In at the Σ5 symmetric tilt grain boundary on the (310) plane with [001] tilt axis in fcc Cu, 0.81 nm² per solute atom by RPBE (remark: the same calculation in r2SCAN missed its lab check) → impurity segregation energy from substitutional solution in bulk copper, energetically most favourable site (negative if bound) -0.89 eV